r2SCAN molecular dynamics gives the recoil ejection of Ir from the surface of bare (111) face of Ir (outermost Ir atom (9 Ir–Ir bonds to the surface) given a recoil energy of 9.783 eV along the outward normal, 0.76 nm² cell, 0 K, single trajectory) a normal kinetic energy of the Ir atom at 16.89 fs of 8.84 eV, a normal kinetic energy of the Ir atom at 35.63 fs of 7.40 eV, a normal kinetic energy of the Ir atom at 52.81 fs of 5.99 eV, a normal kinetic energy of the Ir atom at 76.56 fs of 4.06 eV, a normal kinetic energy of the Ir atom at 106.38 fs of 2.39 eV and a normal kinetic energy of the Ir atom at 142.19 fs of 1.38 eV.